First-principles data

Au2SbAsS4 [P1]
functional: GGA-PBEsol
mass density: 6.144 g/cm3
average nearest-neighbour interatomic distance: 2.308 Å
lattice parameter a: 5.365 Å
lattice constant b: 6.346 Å
length of lattice vector c: 6.354 Å
average bond length from Sb to its 4 closest atoms: 2.602 Å

tetragonal Pt₃YB [P4mm]
functional: r²SCAN
mass density: 14.38 g/cm3
average nearest-neighbour interatomic distance: 2.279 Å
lattice parameter a: 3.957 Å
length of lattice vector c: 5.051 Å
avg. NN distance at the Y site (16 neighbors): 3.107 Å